dissociation of SiIN(C(CH3)(NCH3))(CH3)* into Me-amd* and SiI* on Co/Si-terminated CoSi2(110), Me-amd: N,N'-dimethylacetamidinate
functional: rev-vdW-DF2
stretched N-Si bond length in the TS geometry (bond breaking): 2.21 Å
abs(ν_imag) at the TS, rigid slab: 132 cm-1
net atomic Bader charges summed over the adsorbate in the transition state: -0.56 e
zero-point energy correction to the forward activation energy: 0.01 eV